Computed values

I_i migration in tetragonal TiAlN2 (space group I41/amd, #141) (at rest I takes a site of N and pushes that atom out) was studied in r²SCAN+rVV10 on rescaled r²SCAN geometries (remark: not checked against measurements; the small cell strains the interstitial, raising its energy; the small cell strains the saddle, raising its energy; a lower path may have been missed; reaching this path from the most stable site may cost more), where its migration barrier for 3D diffusion without ZPE correction equals 4.29 eV and its activation energy for three-dimensional migration including r2SCAN zero-point energy equals 4.28 eV.
Within r²SCAN+rVV10, a C atom (in CH3; bonded to 3 H, and to Ti of the surface) of the adsorbed product of the step AlMe3 → AlMe2* + Me* on bare rutile TiO2(110) (coverage 0.87 per nm²) (remark: the product may have lower forms) is found to have a d_C-H of 1.09 Å, a C(adsorbate)-Ti(surface) bond distance of 2.06 Å and a z − z(top heavy atom of the adsorbate-free surface) of 1.2 Å.
An ordered monolayer of the phosphonic acid C6H6F9O3P (R-PO(OH)2 → RPO3H* + ½ H2, R = 1H,1H,2H,2H-perfluorohexyl) on bare Rh(111) (2.3 molecules per nm², 1 per cell) was studied in rev-vdW-DF2 (remark: this kind of calculation missed its lab check; such tilts were far too large), where its chain tilt angle from the surface normal equals 54 degrees.
the post-reaction complex of the ligand exchange Si(CH3)(OCH3)3 + Al(CH3)3 → Si(CH3)2(OCH3)2 + Al(CH3O)(CH3)2 in the gas phase (singlet) was studied in ωB97X-D3(BJ), where its molar entropy at 298 K and 1 bar referenced to the isolated reactants equals -194.4 J/(mol K), its bond length d_O–Al of the additional bond between the two reacting species equals 1.95 Å, its Mayer bond order of the additional O–Al bond between the two reactants equals 0.46 and its Σq_Hirshfeld (atoms of reactant 1) equals 0.05 e.
Within G0W0@ωB97X-D3(BJ)//ωB97X-D3(BJ), gaseous RhClBr (name: bromochlororhodium) (remark: not checked against measurements) is found to have a vertical ionization energy from occupied level 1 (counted from the HOMO, degenerate levels as one) of 10.4 eV, a vertical ionization energy from occupied level 2 (counted from the HOMO, degenerate levels as one) of 10.5 eV, a vertical ionization energy from occupied level 3 (counted from the HOMO, degenerate levels as one) of 10.8 eV, a vertical ionization energy from occupied level 4 (counted from the HOMO, degenerate levels as one) of 11.8 eV, a vertical ionization energy from occupied level 5 (counted from the HOMO, degenerate levels as one) of 11.8 eV and a vertical ionization energy from occupied level 6 (counted from the HOMO, degenerate levels as one) of 12.0 eV.
Within r²SCAN ΔSCF on r²SCAN+rVV10 geometries, an O atom (in C10H10O3Y; bonded to 2 O) of the adsorbed product of the step O-Y(C5H5)2* + O3 → O-Y(C5H5)(C5H5O3)* (earlier: YCp3 binds at O-H and loses Cp as CpH) on α-cristobalite SiO2(101) with 4.9 single silanols per nm² (coverage 0.61 per nm²) (remark: not checked against measurements; the product may have lower forms; less sure, as electrons probably drifted into a level that the hole pulls down) is found to have an O 1s BE shift relative to gas-phase O3, O bonded to 2 O of -7.39 eV and a final-state effect on the O 1s binding-energy shift with respect to O bonded to 2 O in gaseous O3 of -2.46 eV.
The etch step (*Si)GeI3 + H2O(g) → *SiH + GeI3(OH)(g) (H2O breaking the last Ge-Si back bond) on Si(111) with a monolayer of H (one on each outermost Si atom) (1.15 nm² cell) was studied in RPBE//r²SCAN+rVV10 (remark: r2SCAN+rVV10 missed its lab check on barriers; a lower path may exist; a structure isn't fully relaxed), where its E(TS) − E(adsorbed reactants) equals 1.76 eV, its E(TS) − E(separated reactants) equals 1.80 eV, its activation energy of the reverse reaction starting from the adsorbed products equals 1.82 eV and its overall activation barrier including desorption (largest uphill energy difference from any state to a later one) equals 1.80 eV.
Within DD-RSH-CAM, the point defect Ni_i in cubic ordered In0.25Al0.75P (space group P-43m, #215) (an ordered alloy) (remark: a lower state may be missing; less sure for a partly filled d or f shell; this method missed its lab check) is found to have an E(+1/+2) - E_VBM of 0.84 eV and an E_CBM - E(+1/+2) of 1.71 eV.
Within rev-vdW-DF2, Te on Se's site beside a vacancy of Se across the layer in free-standing monolayer 2H-WSe2 (remark: not checked against measurements) is found to have a ΔHf for q = 0 with solid Te and solid Se as reservoirs of 3.57 eV.
The point defect Ta_i in corundum (Al2O3) (charge 0, spin 1/2, about C1 symmetry, nucleus: Al with 6 O at 1.83 to 2.05 Å, 2.96 Å from the atom with the most spin) was studied in HSE06 hybrid DFT (remark: the isotropic part lacks core polarization), where its isotropic hyperfine parameter a for ²⁷Al equals 19.5 MHz and its ²⁷Al anisotropic hyperfine constant b (A∥ = a + 2b) equals 0.56 MHz.
He_i migration in hexagonal Pd2Si (space group P-62m, #189) was studied in r2SCAN meta-GGA (remark: not checked against measurements), where its diffusion barrier in the (001) plane without zero-point correction equals 1.74 eV and its migration energy Em within the (001) plane including zero-point energy equals 1.75 eV.
Within HSE06 on r²SCAN geometries, a Zn atom (bonded to 4 O; 3.45 Å from the defect) at an O vacancy (charge 0; the missing O was bonded to 1 In, 1 Ga and 2 Zn; nearest metals Ga at 1.5 Å, Zn at 1.7 Å, Zn at 2.1 Å, In at 2.4 Å and Zn at 3.4 Å) in amorphous In-Ga-Zn oxide (In:Ga:Zn = 4:2:3) (remark: such values missed their lab check; a learned potential made the glass) is found to have a ⁶⁷Zn NQCC (C_Q) of 7.2 MHz.
A Si atom (bonded to 2 O at 1.62 to 1.66 Å, 1 N at 1.73 Å and 1 Si at 2.59 Å; 1.3 Å from the defect's centre; 3.3 Å into the amorphous Si2N2O from the interface) at an O vacancy (charge 0; 2.8 Å into the amorphous Si2N2O from the interface) in a stack of Si2N2O-covered Si(001) was studied in r²SCAN ΔSCF on HSE06 geometries (remark: atoms' shifts narrowly missed their lab check; one small model of the interface; the frozen core made Si's shifts 12% too large in test molecules; includes this model's interface dipole), where its ΔBE(Si 2p) vs. the interior mean of defect-free Si equals 2.52 eV.
Within HSE06 hybrid DFT, a nearest-neighbor Zn_Ga–H_i pair in monoclinic Ga2O3 (charge +1, spin 1/2, on the Ga site with 4 O at a mean 1.84 Å, about C1 symmetry, nucleus: O with 3 Ga at 1.86 to 2.01 Å, 2.43 Å from the atom with the most spin) is found to have an oxygen-17 hyperfine interaction tensor eigenvalue closest to zero of -12.4 MHz, a ¹⁷O principal hyperfine coupling constant (middle by magnitude) of -12.5 MHz, a principal component of A(¹⁷O) with the largest absolute value of -116 MHz and a core-polarization contribution to the ¹⁷O isotropic hyperfine coupling constant of 29.4 MHz.
Within LAK on r²SCAN geometries, a Ga atom (neighbours O at 1.84, 1.89, 1.91 and 1.94 Å; nearest metal Zn at 2.98 Å; 4.87 Å from the defect) at an O vacancy (charge +1; the missing O was bonded to 2 Ga and 1 Zn; nearest metals Ga at 1.9 Å, Zn at 2.5 Å, Zn at 2.9 Å, Ga at 3.2 Å and Ga at 3.5 Å) in a-GaZnO (Ga:Zn = 2:1) (remark: not checked against measurements; a learned potential made the glass; the isotropic part lacks core polarization; this form is never the stable one in HSE06) is found to have a Fermi contact term of the ⁶⁹Ga nucleus of 56.2 MHz, a ⁶⁹Ga principal HFCC (smallest in magnitude) of 53.8 MHz, a principal ⁶⁹Ga HFCC (middle in magnitude) of 54.2 MHz and a principal ⁶⁹Ga HFCC (largest in magnitude) of 60.7 MHz.
a shorted metal-ferroelectric-metal structure of Pca2_1 Hf0.5Zr0.5O2(001) with Mo(110) as top and bottom electrodes (8 cation planes thick, ordered alloy, bcc Mo strained to fit the film, abrupt single-domain model, polarization counted from cubic fluorite, with Mo in place of all the outermost cations and 1 O added for each outermost cation at its top interface, polarized toward the top interface, at the interface that the polarization points toward) was studied in r²SCAN+rVV10 (remark: not checked against measurements; the film reconstructed here), where its d_int (last cation plane of the film to first plane of the electrode) equals 2.68 Å, its intralayer buckling of the electrode's 1st layer equals 0.33 Å, its areal charge density σ of the nearer electrode half from Bader analysis equals 7.21 e/nm², its average Bader charge of the film's outermost O atoms equals -1.03 e and its Δz_max of the film's O beyond its outermost cations equals 1.51 Å.
Within optB88-vdW//rev-vdW-DF2, the reaction Ru(Me-amd)2(CO)2* → Ru(Me-amd)2(CO)* + CO* on Ru(10-15) precovered with 5.9 NH per nm² (1.69 nm² cell, Me-amd: N,N'-dimethylacetamidinate) (remark: the same calculation in rev-vdW-DF2 missed its lab check on clean surfaces' barriers; the layer rearranges into a higher form than its reference, and a lower one may exist; the search may have missed a lower arrangement of the layer; any barrier to entering the layer is left out) is found to have an ETS − E(gas-phase reactant) of -2.49 eV.
The point defect Sb_Zr in monoclinic ZrO2 (net spin 1 μB at charge 0 and 0 μB at charge -1) was studied in HISS (remark: one charge is never the lowest (negative U); such barriers missed their lab check, and real ones can be far lower), where its classical barrier for electron capture at charge state 0 (configuration-coordinate diagram) equals 0.44 eV and its Marcus activation energy for electron capture by the defect in charge state 0 equals 0.42 eV.
a single Ti adatom at a close-packed step of Au(100) was studied in r²SCAN+rVV10 (remark: the adatom is metastable, as it's lower once it enters or rearranges the surface), where its dNN(Au) at the step foot equals 2.64 Å, its Bader atomic charge at the step foot equals 1.37 e and its unsigned Hirshfeld atomic spin moment at the foot of the step equals 1.53 μ_B.
Within HSE06 on r²SCAN geometries, an O atom (bonded to 1 Ga and 3 Zn at 1.87 to 2.13 Å) in amorphous Ga-Zn oxide (Ga:Zn = 1:1) (defect-free, quenched sample 5) (remark: such values missed their lab check; a learned potential made the glass) is found to have a ¹⁷O quadrupolar coupling constant C_Q of -3.94 MHz.
Within PBEsol with a finer k-mesh on r²SCAN+rVV10 geometries, a shorted capacitor of wurtzite Al0.67Sc0.33N (0001) between Ti-ended TiN(111) electrodes (8 cation planes thick, ordered alloy with zigzag chains of the rarer cation, rock-salt TiN strained to fit the film, single domain, with Y in place of all the outermost cations at its top interface, at the bottom electrode) (remark: the same calculation in r2SCAN+rVV10 missed its lab check; the electrode is strained by up to 5.6%; an interface reacted; carriers spilled into the film in r2SCAN+rVV10, so barriers and fields reflect a pinned band edge, not the interface; includes any change in the interface's bonding) is found to have a change in electron Schottky barrier height on polarization reversal (P away from minus toward the electrode) of -1.08 eV.
The reaction La(dmae)* + Cl* + Hdmae(g) → La(dmae)2* + HCl(g) (dmae = 2-dimethylaminoethoxide) at a top La atom (originally bonded to 8 Cl) on LaCl3(10-10) (1.96 nm² cell) was studied in ωB97M-V//r²SCAN+rVV10 (remark: not checked against measurements), where its ligand-uptake reaction energy equals -0.09 eV.
Within r2SCAN meta-GGA, a Ga atom (bonded to 5 O; 3.93 Å from the defect) at an O vacancy (charge +2; the missing O was bonded to 3 Ga; nearest metals Ga at 1.8 Å, Ga at 1.9 Å, Ga at 2.6 Å, Ga at 3.2 Å and Ga at 3.3 Å) in a-GaZnO (Ga:Zn = 5:1) (remark: not checked against measurements; a learned potential made the glass; includes a lasting rearrangement of the glass; without the cell's charged background, about 0.2 eV higher per unit of positive charge; with the core hole its sign may differ) is found to have an initial-state gallium 1s core-electron binding energy minus its mean value in the film without defects of 0.35 eV and an initial-state gallium 1s core-electron binding energy minus that of the same atom without the defect of 0.32 eV.
Ta (space group Im-3m) (in shear on (123) along [-1-11], other stresses relaxed) was studied in RPBE, where its true (Cauchy) shear stress when sheared by 1.4% equals 0.73 GPa, its true (Cauchy) shear stress when sheared by 3.5% equals 1.85 GPa, its true (Cauchy) shear stress when sheared by 7% equals 3.59 GPa, its true (Cauchy) shear stress when sheared by 10.5% equals 4.89 GPa and its true (Cauchy) shear stress when sheared by 14% equals 5.53 GPa.
the reaction SiFI* → SiF* + I* on Si/Ti-terminated Ti5Si3(0001) was studied in RPBE//rev-vdW-DF2 (remark: the program warned about an electronic state; the barrier may be far too high, as the top wasn't joined to the reactant; no saddle, as the path falls straight to the products), where its barrier along the proposed path, relative to the adsorbed reactant equals 0.71 eV.
Within r²SCAN+rVV10//rev-vdW-DF2, Al(dmap)Cl2 adsorbed on Al/Cu-terminated θ-CuAl2(101) (dmap: 1-dimethylamino-2-propoxide) (remark: the same calculation in rev-vdW-DF2 missed its lab check on binding energies) is found to have a harmonic free energy of adsorption at 10 Pa and 200 °C of -0.54 eV, a harmonic free energy of adsorption at 10 Pa and 300 °C of -0.27 eV and a harmonic free energy of adsorption at 10 Pa and 400 °C of 0.01 eV.
the protonolysis reaction RuCl4 + (CH3)3CNH2 → Ru((CH3)3CNH)Cl3 + HCl in the gas phase was studied in PW6B95-D3(BJ)//ωB97X-D3(BJ) (remark: the same calculation in ωB97M-V missed its lab check on transition metals' reaction enthalpies; a ground state's spin is unsure), where its enthalpy change of the reaction at 298 K equals -41.2 kJ mol⁻¹.
Within PBEsol on HSE06 geometries, the point defect N_B in cubic BN (charge +1, spin 1/2, about C3v symmetry, nucleus: N with 3 B at 1.51 Å, with the most spin) is found to have an a_iso(¹⁴N) of 60.4 MHz, an axial part b of the ¹⁴N hyperfine interaction (A∥ = a_iso + 2b) of 28.1 MHz, a ¹⁴N nuclear quadrupole coupling constant of 0.89 MHz and a Voronoi atomic spin population ρ of 0.496 electrons.
Within r2SCAN meta-GGA, Fe at a Σ = 19 (116)[1-10] symmetric tilt GB in body-centred cubic Mo (one solute atom per 0.61 nm²) (remark: not checked against measurements) is found to have a surface segregation energy from a substitutional site in bulk Mo, solute left at its as-cleaved site (negative if bound) of -0.92 eV.
The reaction H* + H* → H2(g) (recombinative desorption) at two top atoms that face each other across a trough (Ge-H and Ge-H) on hydrogen-covered silicon (110) surface (1.25 nm² cell) was studied in HSE06-D3(BJ)//r²SCAN+rVV10 (remark: r2SCAN+rVV10 missed its lab check on barriers), where its energy barrier equals 1.85 eV and its reverse reaction barrier relative to the adsorbed product state equals 0.10 eV.
Within r²SCAN-D4//ωB97X-D3(BJ), the gas-phase oxygen transfer IrCp + N2O → IrOCp + N2 (remark: the same calculation in ωB97M-V missed its lab check on transition metals' reaction enthalpies; strong spin-orbit coupling is left out) is found to have an enthalpy change of the reaction at 298 K of -463.1 kJ mol⁻¹.
an intermediate of the gas-phase reaction Hf(CH3O)3Cp + Si(OH)3(Si(OH)3) → Hf(Si(OH)3)(CH3O)2Cp + Si(OH)3(OCH3) (singlet, whose only reacting bonds are the old Hf-O and the new Si-O; second reactant: a molecular model of an oxygen vacancy, which is an Si-Si bond; surface modeled: silica) was studied in ωB97M-V//ωB97X-D3(BJ) (remark: not checked against measurements), where its relative enthalpy ΔH at 298 K (isolated reactants taken as zero) equals -49.4 kJ mol⁻¹.